DFT results

We ran r²SCAN on an O atom (bonded to 1 In, 2 Ga and 1 Zn; 3.58 Å from the defect) at interstitial H (charge +1; as a hydroxyl; nearest metals Ga at 2.3 Å, Ga at 2.5 Å, In at 3.2 Å, Ga at 3.4 Å and In at 3.5 Å) in amorphous InGaZnO4 (cooled at 270 K/ps) (remark: such values missed their lab check; a learned potential made the glass; includes a lasting rearrangement of the glass) and found that its quadrupole coupling C_Q of ¹⁷O is -1.52 MHz and its field-gradient asymmetry η is 0.23.